Computed values

r2SCAN+rVV10, fully quasi-harmonic predicts that rhombohedral CuMgScS₃ (copper magnesium scandium sulfide) (space group R3m, rhombohedral) has a mean linear thermal expansion at 300 K in the full quasi-harmonic approximation by r2SCAN of 14.2 10⁻⁶/K.

r2SCAN, fully quasi-harmonic gives rocksalt MnS a mean linear thermal expansion at 300 K in the full quasi-harmonic approximation by r2SCAN of 15.7 10⁻⁶/K.